Computed values

formula & space group & method & remark & highest zone-center phonon [cm⁻¹] \\
\hline
MnCu2Ga & P4/mmm & HSE06 & not the ground state; doubtful: it relaxed to a cell whose proportions differ from the given one's by over 8%; without LO-TO splitting & 225 \\
CuAl2Se3I & Cm & PBEsol & without LO-TO splitting & 381 \\